formula	space group	case	method	remark	result
(010) monoclinic CaZnAs surface	#12	10.5 Å film	PET-OMAD-S (machine-learned potential)	-	surface energy 0.7 J/m²
Cs5AgBr4	I4/mmm	(110) surface, 7.2 Å film	DFT (PBEsol)	-	electron affinity 1.5 eV
BiSbIn2O6	R3	-	DFT (PBEsol)	-	hole mass (harmonic mean over directions) 1.997 m_e; energy of mixing from BiInO3 and SbInO3 in the R3c structure 8.950 meV/atom
(100) orthorhombic TaWMo₂ surface	#71	11.1 Å film	hybrid DFT (HSE06)	doubtful: it includes the strain energy of another functional's geometry	surface energy 3.9 J/m²
monoclinic SrMo₂S₆	#12	-	hybrid DFT (HSE06)	-	calculated band gap 1.1 eV
monoclinic Ba₄Si₃Ge₉	#8	-	DFT (r2SCAN)	doubtful: it includes the strain energy of another functional's geometry	formation energy -0.3 eV per atom
(101̄0) hexagonal Hf₃RhCo₂Al₃ surface	#189	5.9 Å film	SevenNet-0 (machine-learned potential)	-	surface energy 1.8 J/m²
(110) tetragonal AgCu₂Al surface	#99	10.9 Å film	GAM	-	work function 4.5 eV
tetragonal CuNi₂AlTe₄	#82	-	DFT-LDA	doubtful: it includes the strain energy of another functional's geometry	formation energy 0.0 eV per atom
rock-salt cadmium oxide	-	substitutional vanadium impurity at the cadmium site, 1 in 16	r2SCAN+rVV10	doubtful: the run may have ended in a false, metastable or unconverged electronic or spin state	substitution energy -1.9 eV
Tl2O6BrCl	R3m	-	hybrid DFT (HSE06)	-	formation energy -0.2 eV per atom
orthorhombic HgZnTe₂	#31	-	r2SCAN+rVV10	-	volume 31 Å³ per atom
IrGaAl4	I41/amd	(010) surface, 6.3 Å film	r2SCAN+rVV10+SOC	doubtful: it includes the strain energy of another functional's geometry	surface energy 1.6 J/m²
hexagonal niobium nitride	#189	neutral point defect V_Nb (3-fold site), 36-atom cell	hybrid DFT (HSE06)	-	density of states within about 0.4 eV of the Fermi level 0.177 states/eV per atom
rhombohedral sodium gadolinium sulfide	#166	neutral point defect V_Na, 28-atom cell	DFT (PBEsol)	-	net spin moment of the cell 48 μB; largest spin moment on one atom 6.769 μB
trigonal niobium monosulfide	#156	-	AM05	-	density of states within about 0.4 eV of the Fermi level 0.596 states/eV per atom
orthorhombic Ge₃Si	#26	point defect Ga_Ge (site 3 of 3), 1 in 24	MS2	doubtful: it includes the strain energy of another functional's geometry	substitution energy 0.4 eV
FeNi2	P-62m	-	DFT-LDA	doubtful: it includes the strain energy of another functional's geometry	formation energy 0.0 eV per atom
tetragonal Ti₂RhCuAl₈	#123	-	DFT (PBEsol)	-	density of states within about 0.4 eV of the Fermi level 0.551 states/eV per atom
BaSr3Au2O	Immm	-	DFT (PBEsol)	-	formation energy -1.1 eV per atom
(112̄0) trigonal TlPtAsO₆ surface	#149	10.2 Å film	DFT (PBEsol)	-	surface energy 1.4 J/m²
SrZnBiSb	I4/mmm	(100) surface, 6.7 Å film	hybrid DFT (HSE06)	doubtful: it includes the strain energy of another functional's geometry	surface energy 0.6 J/m²
(110) tetragonal BeSiSb₂ surface	#122	8.2 Å film	DFT-LDA	doubtful: it includes the strain energy of another functional's geometry	surface energy 1.0 J/m²
LaAuAs	P3m1	neutral La vacancy, 27-atom cell	DFT (r2SCAN)	-	density of states within about 0.4 eV of the Fermi level 0.428 states/eV per atom
La3Rh2C2N3	I4/mmm	neutral La vacancy (6-fold site), 50-atom cell	r2SCAN+SOC	-	density of states within about 0.4 eV of the Fermi level 0.249 states/eV per atom
(101) tetragonal Sc₃CuAl₂ surface	#123	12.3 Å film	vdW-DF3-opt2	doubtful: it includes the strain energy of another functional's geometry	surface energy 1.7 J/m²
(110) tetragonal zinc bromide surface	#122	6.1 Å film	DFT-LDA	-	electron affinity 3.8 eV
NiCuAl3	P3m1	-	DFT (r2SCAN)	-	formation energy -0.5 eV per atom
monoclinic In₂Al₅GaTe₂Se₂S₄	#8	-	r2SCAN+D3(BJ)	doubtful	mean electron effective mass 0.44 electron masses
GaAlPAs	Pmm2	Cd substituting for Al, 1 in 8	DFT (r2SCAN)	doubtful	substitution energy 1.9 eV
(010) monoclinic Sc₆GeSe₂S₃ surface	#12	5.6 Å film	hybrid DFT (HSE06)	-	calculated band gap 0.0 eV
hexagonal Zr₂VCo₃	#194	-	SevenNet-l3i5 (machine-learned potential)	-	formation energy -0.3 eV per atom